First-principles data

[PBE0-D3(BJ)] the gas-phase reaction OsCp2 + NH3 → OsCp(NH2) + CpH: absolute wavenumber of the transition state's imaginary normal mode = 1093 cm^-1, R_TS(N-H) for bond breaking = 1.430 Å, R_TS(Os-C) for bond breaking = 2.966 Å, internuclear distance of the partially formed C-H bond in the activated complex = 1.282 Å, internuclear distance of the partially formed Os-N bond in the activated complex = 2.058 Å
[r²SCAN] O2_i molecule in a-In-Ga-Zn-O at an In:Ga:Zn atomic ratio of 10:1:1, in the configuration beside a void that for defect charge 0 is triplet-state O2, one oxygen atom having a 2.64 Å bond to indium and the other no bond to a metal (remark: a learned potential made the glass; not checked against measurements, and a related check on crystals missed; one site in one model; includes a lasting rearrangement of the glass): effective U of the defect = -0.19 eV
[DD-r2SCAN] α-quartz silicon dioxide (P3221, no. 154), As_Si, spin-polarized, total moment 1 μB at charge state 0 and 0 μB at charge state -1 (remark: one charge is never the lowest (negative U); such values missed their lab check): emission FWHM at 0 K for electron capture in charge state 0 = 0.76 eV, free-to-bound emission linewidth at 0 K (hole capture in charge state -1) = 0.67 eV
[LAK on r2SCAN geometries] low-density amorphous structure of InGaZnO4 at 5.24 grams per cubic centimetre, Zn atom (bonded to 4 O at 1.95 to 2.18 Å), defect-free, melt-quenched sample 4 (remark: such values missed their lab check; a learned potential made the glass): C_Q (e²qQ/h) of ⁶⁷Zn = 25.6 MHz
[PBE0-D3(BJ)//ωB97X-D3(BJ)] gas-phase ion-pair formation e⁻ + GeH3(OtBu) → GeH2(OtBu)⁺ + H⁻ + e⁻ (remark: not checked against measurements): thermochemical reaction threshold ΔE(0 K) = 9.75 eV
[CCSD(T)//ωB97X-D3(BJ)] the gas-phase dissociative ionization e⁻ + Ru(allyl)Br → Ru(allyl) + Br⁺ + 2 e⁻ (remark: not checked against measurements): thermochemical reaction threshold ΔE(0 K) = 15.29 eV
[r2SCAN+rVV10] Al in place of Hf at the 180° domain wall on (100) in polar orthorhombic (Pca21) HfO2, with the tetragonal pattern kept and the polar layers in register, charge -1, defect at (0.5, 0, 0.5) of the non-polar parent's cell, one defect per 51 Å² of wall (remark: not checked against measurements; uncorrected for its images' field, which can attract the wall): abs(E_domain 1 − E_domain 2) of the defect = 0.003 eV
[r2SCAN+rVV10] P21/c monoclinic ZrO2 with 6.25% Y and 3.12% Ce cation-site substitution and 1.56% compensating O-site vacancies, cell and ions relaxed to zero stress, single Zr29Y2CeO63 SQS cell: effective coordination number of O = 3.4, mean bond length around O = 2.150 Å
[HSE] diamond cubic silicon, (F_i + Sb_Si) complex, lowest-energy configuration for each charge state: relaxation volume in charge state 0 = 18.8 Å^3, slope of the defect formation energy versus biaxial strain in the (001) plane (tensile positive) for charge state 0 = -145 meV/%, strain sensitivity of the defect formation energy under [110] uniaxial tensile stress, signed minimum over orientations (q = 0) = -69 meV/%, strain derivative of the defect formation energy for uniaxial stress along [110] (tensile strain positive), charge state 0, maximum over defect orientations = -66 meV/%
[r²SCAN] Si4O5N2 on Si(001), Si dangling bond (backed by three Si, a model of the Pb1 centre) near the interface, 1.0 Å into the Si from interface 2, total charge 0, reaction: Si-H → bare Si + H in a nearby bond (remark: one path at one site in one model; the products have a lower arrangement; the same calculation in HSE06 missed its lab check): reverse energy barrier = 0.34 eV, energy of reaction (final minus initial state) = 2.08 eV
[DFT-LDA] orthorhombic Pbca (antipolar) Hf0.5Zr0.5O2 doped with W at a 12.5% cation-site fraction, charge balanced by cation vacancies at a 6.25% cation-site fraction, cell and ions relaxed to zero stress, single Zr14Hf12W4O64 SQS cell (remark: not checked against measurements): shortest lattice parameter of the pseudocubic cell = 4.941 Å, median of the three pseudocubic lattice parameters = 4.994 Å, longest cell edge in the pseudocubic setting = 5.186 Å
[ωB97M-V//ωB97X-D3(BJ)] formation of the IrH⁺/H⁻ ion pair in electron collisions with free IrH2 molecules (remark: not checked against measurements): thermochemical reaction threshold ΔE(0 K) = 11.07 eV
[ωB97M-V//ωB97X-D3(BJ)] gaseous Mo(OMe)4, name: tetramethoxomolybdenum (remark: not checked against measurements; far from the other functionals; a ground state's spin is unsure): VIE = 6.77 eV
[r2SCAN+rVV10] H-terminated Si0.75Ge0.25(001)-(2×1), pseudomorphically strained to Si (−1.0%), reaction H* + H* → H2(g) (recombinative desorption) at neighbouring atoms of two dimers in one row (Si-H and Si-H), slab model with a 2.36 nm² lateral cell (remark: one random arrangement of the alloy): zero-point energy correction to the activation energy = -0.10 eV, ZPE contribution to the reaction energy, taken to the separated products = -0.16 eV
[r2SCAN+rVV10] a shorted capacitor of tetragonal (P4mm) BaTiO3 (001) between Al(001) electrodes, 17 cation planes thick, ending in TiO2, fcc Al strained to fit the film, abrupt single-domain model, at the interface that the polarization points toward (remark: not checked against measurements): interlayer spacing between the last cation layer of the film and the first electrode layer = 1.99 Å, Δz_buckling (first electrode layer) = 0.00 Å, area-normalized Bader charge of the adjacent half-electrode = 6.11 e/nm², average Bader charge of the film's outermost O atoms = -1.48 e, maximum vertical offset Δz of the film's O from its outermost cations (positive toward the electrode) = 0.11 Å
[RPBE//r2SCAN+rVV10] Ru(0001) with 8.9 F/nm² on the terrace, etch step *RuF3 + *F → RuF4(g) (the Ru is an adatom, and takes F from the terrace), periodic surface cell, 1.01 nm² in area (remark: not checked against measurements; the open-shell product is less sure; the path was followed in a higher electronic state): energy of the desorbed gaseous product relative to its adsorbed state = 1.25 eV
[r2SCAN+rVV10 with HSE06 band edges] zinc-blende indium(III) phosphide (F-43m, no. 216), Ti_i, optimal growth conditions for doping, Ti at -1.98 eV on a chemical-potential scale where the pure element is 0 (remark: a lower state may be missing; an unsure finite-size correction; not checked against measurements): formation energy in the +3 charge state with the Fermi level at the valence band maximum = 1.01 eV
[RPBE + transition-state theory with r2SCAN vibrations] pentatitanium trisilicide (P63/mcm, no. 193), Si_i (remark: the same calculation in r2SCAN missed its lab check on diffusion in compounds; a lower path may exist; uses lower magnetic states in which it wasn't relaxed): log10 of the defect diffusivity in the basal plane in cm²/s at 300 °C = -36.7
[harmonic transition-state theory on r2SCAN+rVV10//rev-vdW-DF2] CH3C(ads) → CH2C(ads) + H(ads) on Al-terminated θ-phase CuAl2(001) (remark: the same calculation in rev-vdW-DF2 missed its lab check on barriers; the surface itself rearranges): log10 of the rate constant of the forward reaction in s⁻¹ at 200 °C = -0.6, log10 of the rate constant of the forward reaction in s⁻¹ at 300 °C = 1.7, log10 of the rate constant of the forward reaction in s⁻¹ at 400 °C = 3.4, log₁₀(k_−1/s⁻¹), reverse step, per site with θ = 1 for each reacting adsorbate, T = 300 °C = 7.0
[harmonic transition-state theory on rev-vdW-DF2] decomposition of adsorbed CCCCC to adsorbed CCCC and adsorbed atomic carbon on Si-terminated NbSi2(10-12) (remark: this method missed its lab check on barriers; the surface itself rearranges): log10 of the rate constant of the forward reaction in s⁻¹ at 200 °C = -0.8, log10 of the rate constant of the forward reaction in s⁻¹ at 300 °C = 1.5, log10 of the rate constant of the forward reaction in s⁻¹ at 400 °C = 3.2, log₁₀(k_−1/s⁻¹), reverse step, per site with θ = 1 for each reacting adsorbate, T = 300 °C = -2.3
[rev-vdW-DF2] atomic Ni adsorbed on Al/Ni-terminated NiAl(110) precovered with 2.4 Ni(Cp) per nm², slab area 1.64 × 10⁻¹⁴ cm² per cell (remark: this method missed its lab check on clean surfaces): formation energy relative to Ni(s) = 0.52 eV
[TASK on r2SCAN+rVV10 geometries] shorted capacitor of wurtzite Al0.67Sc0.33N (0001) on Pt(111) and under Al(111), 8 cation planes thick, ordered alloy with zigzag chains of the rarer cation, fcc Pt and fcc Al strained to fit the film, abrupt single-domain model, polarized toward the top interface (remark: the same calculation in HSE06 missed its lab check): φ_Bn at the interface where P points from the electrode into the film = 2.21 eV, n-type Schottky barrier with polarisation pointing towards the interface = 1.41 eV, hole SBH at the interface on the tail side of the polarization vector = 1.54 eV, depth of the valence-band maximum below the electrode Fermi level (P toward the interface) = 2.34 eV
[transition-state theory on HSE06-D3(BJ)//r2SCAN+rVV10] amorphous MoO3 with 4.1 OH per nm² (a model of molybdenum's native oxide), reaction Mo(NMe2)4 → Mo(NMe2)3* + NMe2* (with one of the surface's O pulled off it and onto the Mo; Mo(NMe2)4 = tetrakis(dimethylamido)molybdenum), 1.46 nm² cell, gas at 10 Pa (remark: r2SCAN+rVV10 missed its lab check on sticking probabilities; from a constrained structure, not a true saddle; its electronic state is in doubt; one patch of a glass that a learned potential made; with estimated vibrations): log10(k/s⁻¹) from the adsorbed state at 250 °C = -7.9
[r2SCAN on HSE06 geometries] hexagonal gallium(III) nitride, Sb_Ga, charge +1, spin 1/2, about C3v symmetry, nucleus: Ga with 4 N at 1.95 Å, 3.05 Å from the atom with the most spin (remark: the isotropic part lacks core polarization; in a test radical the isotropic part was over 25% off the all-electron value): A_iso(⁶⁹Ga) = -6.28 MHz, ⁶⁹Ga anisotropic hyperfine parameter b (A∥ = a + 2b) = 0.34 MHz
[r²SCAN] beta-Si3N4 (P63/m), P on Si's site next to interstitial H, charge 0, Cs symmetry, local vibrational mode: the 3rd highest of 3, mostly of atoms other than the defect's H, in a phonon gap (remark: its lab check passed, but had no case like this): harmonic wavenumber = 801 cm^-1, harmonic wavenumber with deuterium substituted for the hydrogen atom of the defect = 796 cm^-1
[scalar-relativistic LDA] an isolated pair of neutral Ba and Hf atoms, lowest electronic state found, head-on collision, by centre-of-mass energy (remark: not checked against measurements): minimum internuclear distance at a collision energy of 1000 eV = 0.748 Å, minimum internuclear distance at a collision energy of 3000 eV = 0.553 Å
[r2SCAN + Boltzmann transport with a constant mean free path] rock-salt hafnium mononitride, at the r2SCAN equilibrium geometry (remark: this method missed its lab check): apparent carrier density 1/(e·abs(⟨R_H⟩)) at 295 K = 5.29 ×10²² cm⁻³, Hall mobility per nanometre of carrier mean free path (T = 295 K) = 1.79 cm²/Vs
[r²SCAN] amorphous InZnO_x (In/Zn = 1/1), 13 non-hydroxyl O atoms (those within 4 Å of the defect) at interstitial H (charge +1; as a hydroxyl; nearest metals In at 2.6 Å, Zn at 2.6 Å, In at 2.7 Å, In at 2.9 Å and In at 3.0 Å) (remark: not checked against measurements; a learned potential made the glass; includes a lasting rearrangement of the glass; without the cell's charged background, about 0.2 eV higher per unit of positive charge): average initial-state O 1s BE shift vs. the same atoms in the defect-free cell = 0.09 eV
[rev-vdW-DF2//r2SCAN+rVV10] adatom-bearing Mo(110), reaction Mo(HCOO)2* → Mo(HCOO)2(g) at the added Mo atom (originally bonded to 4 Mo), periodic surface cell, 1.75 nm² in area (remark: not checked against measurements; a state may be metastable): desorption energy of the etching product = 6.42 eV
[ωB97M-V//ωB97X-D3(BJ)] gas-phase dissociative ionization e⁻ + SnH3(NMe2) → SnH3 + NMe2⁺ + 2 e⁻ (remark: not checked against measurements; a ground state's spin is unsure; the ion is taken intact, though it has a lower isomer): thermochemical reaction threshold ΔE(0 K) = 11.33 eV
[ωB97M-V without VV10//ωB97X-D3(BJ)] gaseous Al(acac)2, name: bis(acetylacetonato)aluminium (remark: not checked against measurements): rotationally averaged electronic polarisability in the static limit = 25.0 Å^3
[transition-state theory on optB88-vdW//r2SCAN+rVV10] clean (110) facet of W, MoCl5 adsorbed on a full inhibitor layer of butanoic acid (bound by nPrCOOH → C4H7O* + O* + ½ H2; 4.0 per nm²), 1.48 nm² of surface per supercell (remark: not checked against measurements; with estimated vibrations): activation energy for molecular desorption from the Arrhenius equation at 400 °C = 1.29 eV, log10 of the rate constant for non-dissociative desorption in s⁻¹ at 250 °C = 6.3, log10 of the rate constant for non-dissociative desorption in s⁻¹ at 400 °C = 9.1, log10 of the rate constant for non-dissociative desorption in s⁻¹ at 550 °C = 10.8